We ran DFT-PBEsol on the band of the rock of CH3 bonded to Si (mixed with the antisymmetric Si-C stretch of CH3 bonded to Si; the 2nd highest in wavenumber of 3 such; 2 modes per cell) at the reacting site before the step O-SiMe3* + BCl3 → O-BCl2* + SiMe3Cl (earlier: SiMe3(NMe2) binds at O-H and loses NMe2 as HNMe2) on α-cristobalite SiO2(101) with 4.9 single silanols per nm² (1.6 nm² cell) (remark: such values missed their lab check in r2SCAN+rVV10) and found that its harmonic wavenumber (intensity-weighted mean) is 740 cm-1.